Computed values

formula	symmetry	case	functional	result
Hf3Ta2WN6	P3m1	+1.5% uniaxial strain along [11-20]	GGA-PBEsol	density of states within about 0.4 eV of the Fermi level 0.332 states/eV per atom; energy relative to the unstrained cell 3.418 meV/atom; uniaxial stress, positive in tension 6.962 GPa
CdHgSe2	P4/mmm	-	TM	density of states within about 0.4 eV of the Fermi level 0.290 states/eV per atom
Co2BC	P-6m2	-	EV93	density of states within about 0.4 eV of the Fermi level 0.541 states/eV per atom
Co6Pd5Ni	Immm	-	r2SCAN meta-GGA	density of states within about 0.4 eV of the Fermi level 0.807 states/eV per atom; spin polarisation near the Fermi level -67.07 %; largest spin moment on one atom 2.154 μB